First-principles data

Al2BeN4Si (Pc, #7)
functional: r²SCAN+rVV10
density: 3.28 g cm⁻³
energy above the convex hull of competing phases: 20 meV per atom
cohesive energy: 5.97 eV/atom